First-principles data

r2SCAN run on ScTh2Si2 (P4/mbm), N(i) defect finished: binding energy of a single interstitial N atom = 3.65 eV, relaxation volume of one N interstitial = 2.4 Å^3, M_tot(host cell + one N atom) − M_tot(host cell) = -0.80 μB
r2SCAN run on RbCa2Mo2O8(OH)·H2O (Cc) finished: hole polaron level depth (ε_pol − E_VBM) = 3.05 eV, stabilisation energy of the self-trapped hole relative to the delocalised hole = 1.42 eV, O-centered hole polaron level depth = 3.05 eV
r2SCAN run on Sc3BiGe6Te12 (P-1) finished: computed direct gap Eg^dir = 0.96 eV
r²SCAN+rVV10 run on In2Sc5Cu3S10 (P3m1) finished: E_f = -1.51 eV atom⁻¹
r²SCAN+rVV10 run on ordered W0.75Mo0.25Se0.5S1.5 (P63/mmc) finished: V/N = 18.8 Å³ per atom
HSE06 run on ordered CuSiAsSe0.25S0.75 (Pm), NM calculation finished: V/N = 19.7 Å³ per atom
r²SCAN+rVV10 run on PdIrAs4 (P21/c) finished: density = 9.29 g/cm^3, energy relative to competing phases = 53 meV atom⁻¹, E_coh per atom = 4.45 eV atom⁻¹, density of states at the Fermi level = 0.39 per eV per atom
r2SCAN run on TaHfBa2O6 (P4/mmm) finished: E_f = -3.38 eV atom⁻¹
HSE06 run on Al5Cu2Li3Se4S6 (C222) finished: computed energy band gap = 3.37 eV
r2SCAN run on AlGa2Co(011) surface (Cmcm) finished: γ_surf = 1.30 J m⁻²
r²SCAN+rVV10 run on SnLiP (P63mc) finished: bulk modulus B = 33 GPa
r2SCAN run on Ni3Y (P-4m2) finished: computed energy band gap = 0.00 eV
r²SCAN+rVV10 run on TcZnO3F3 (P21) finished: total magnetic moment per atom = 0.00 μ_B/atom
r2SCAN run on LuHf2Pt3Sn2Bi (I-4m2) finished: total magnetic moment per atom = 0.00 μ_B/atom
r2SCAN run on LiCaPtIn (F-43m) finished: modulus of rigidity (G) = 30 GPa, Young's modulus of elasticity = 79 GPa
r²SCAN+rVV10 run on BiInLa (P4/nmm) finished: energy relative to competing phases = 43 meV atom⁻¹, density of states at the Fermi level = 0.36 per eV per atom
r2SCAN run on Al2Os2FeHf (P-3m1) finished: E_f = -0.44 eV atom⁻¹
r²SCAN+rVV10 run on Cs2SnWN4 (I-4) finished: density = 6.31 g/cm^3, E_coh per atom = 4.56 eV atom⁻¹
r2SCAN run on TaNiB2 (I41/amd), (110) surface finished: γ_surf = 2.90 J m⁻²
r2SCAN run on Al2Au2Ru(001) surface (I4/mmm), slab: large finished: E_ads(F) from r2SCAN = 0.47 eV
r2SCAN run on TaW2Ir (P4/nmm) finished: density = 19.03 g/cm^3, energy relative to competing phases = 117 meV atom⁻¹, E_coh per atom = 7.96 eV atom⁻¹, density of states at the Fermi level = 0.46 per eV per atom
HSE06 run on zircon-type yttrium chromate(V) finished: computed direct gap Eg^dir = 2.33 eV, density = 4.33 g/cm^3, energy relative to competing phases = -14 meV atom⁻¹
r²SCAN+U run on CoCsSiO4 (Pna21) finished: V/N = 17.0 Å³ per atom
r²SCAN+rVV10 run on BaCu2SiTe2Se2 (P3121) finished: V/N = 26.7 Å³ per atom